Computed values

| formula | symmetry | system | theory | remark | electron affinity χ [eV] |
|---|---|---|---|---|---|
| YBr3 | R-3 | sheet, 3 layers | HSE06+D3(BJ) | - | 3.1 |
| LaBiO4 | C2/c | (001) surface, 10.3 Å film | HSE06 | - | 4.4 |
| Ba3SiI2 | Fddd | (010) surface plane, 6.9 Å thin film | r2SCAN | - | 1.9 |
| AgBS2 | - | film, in (100) orientation,, ~13 Å thick, indexed on the ordered crystal's axes, outermost S replaced by Te | HISS | - | 3.9 |
| GdPdSb | - | film, in (10-10) orientation,, thickness: approx. 8 Å | HSE06 | doubtful | 4.3 |
| ordered Ge0.5Si2.5C | P3m1 | (11-20) surface plane, 6.7 Å thin film | mBEEF | - | 4.7 |
| Sr2HgAsSb | Cmc21 | (100) surface plane, 9.2 Å thin film | optB86b-vdW | - | 3.4 |
| β-PbO2 | - | (110) surface plane, 7.1 Å thin film | r2SCAN | - | 7.3 |
| Al3B2As5 | R3m | (11-20) surface plane, 3.7 Å thin film | PBEsol | - | 4.3 |
| Pb4SnS4Te | R3m | (11-20) surface plane, 4.2 Å thin film | WC | - | 3.2 |
| ZrSe2I2 | C2/m | nanosheet, 2 layers thick | LDA | - | 4.7 |
| Sr2AsI | - | film, in (11-20) orientation,, ~9 Å thick, indexed on the ordered crystal's axes, outermost As replaced by N | r2SCAN | - | 1.3 |
| YSc2N3 | P21/m | (100) surface, 11.3 Å film | PBEsol | - | 2.8 |
| Sn2NiF6 | - | substitutional gallium impurity at the nickel site in a sheet, substitution level 1/4 | HSE06 | - | 4.2 |
| InAl3P2As2 | R3m | (11-20) surface plane, 10.0 Å thin film | rev-vdW-DF2 | - | 4.4 |
| AgZnGaS3 | Cm | (010) surface plane, 7.6 Å thin film | r2SCAN | - | 3.8 |
| LiBaP | P-6m2 | (11-20) surface, 17.5 Å film | LDA | - | 2.4 |
| GaNbO4 | Pnc2 | (010) surface, 9.3 Å film | PBEsol | - | 5.6 |
| Y2SSe2 | Immm | (010) surface plane, 11.2 Å thin film | r2SCAN | - | 4.0 |
| Hf2ZrSnS8 | C2/m | nanosheet, 2 layers thick | rVV10 | - | 5.8 |
| Ga5N2P2Sb | R3m | (11-20) surface plane, 5.5 Å thin film | HSE06 | doubtful: this k-mesh is coarse for a metal | 4.2 |
| hexagonal YH3O3 | P63/m | (0001) surface plane, 7.0 Å thin film | r2SCAN | - | 1.1 |
| 4H-AgI | P63mc | nanosheet, 3 layers thick | HSE06+D3 | - | 3.6 |
| InNbO4 | P2/c | (001) surface plane, 7.7 Å thin film | HSE06 | - | 3.4 |
| La2PAs | R-3m | (11-20) surface, 8.5 Å film | PBEsol | - | 3.3 |
| RbK3Na2As2 | P3m1 | (11-20) surface plane, 13.3 Å thin film | r2SCAN | - | 2.4 |
| BaZnO2 | Pna21 | (010) surface plane, 11.0 Å thin film | HSE06 | - | 1.1 |
| beta-SrCN2 | - | (11-20) surface plane, 5.9 Å thin film | r2SCAN | - | 1.2 |
| BaAlSnH | - | film, in (11-20) orientation,, ~11 Å thick, indexed on the ordered crystal's axes, outermost H replaced by Cl | r2SCAN | - | 3.6 |
| CsBiSTe | R3m | (11-20) surface plane, 8.7 Å thin film | PBEsol | - | 2.5 |
| CaO2 | Immm | (001) surface plane, 11.4 Å thin film | optB88-vdW | - | 2.6 |
| Pb3SnS4 | P21/m | (010) surface plane, 6.2 Å thin film | HSEsol | - | 3.7 |